| Compound | Space group | Theory | Volume [Å³ per atom] |
|---|---|---|---|
| orthorhombic NiFrH | Cmcm | DFT (r2SCAN) | 24.4 |
| orthorhombic CuCoW2 | Pmm2 | PET-OMat-S (machine-learned potential) | 13.6 |
| rhombohedral Al3In2P4As | R3m | DFT (r2SCAN) | 23.0 |
| tetragonal Ir7Ag | P4/mmm | GFN1-xTB (tight binding) | 15.6 |
| orthorhombic MoTaCN | Pmm2 | r²SCAN-L | 10.7 |
| Al5N4As | Imm2 | r²SCAN+rVV10 | 12.1 |
| orthorhombic Rh2Re | Cmcm | PET-OMat-S (machine-learned potential) | 14.2 |
| Ga4NSbPAs | I-4 | MS-B86bl | 20.3 |